First-principles data

Formula  Symmetry  Case  Theory  Result
Ge2SiN4  P21/m  +0.8% biaxial strain in the (001) plane  LDA  calculated E_gap 2.98 eV
HfZrSnO6  P3m1  at 10 GPa  PBE  volume 10.7 Å³ per atom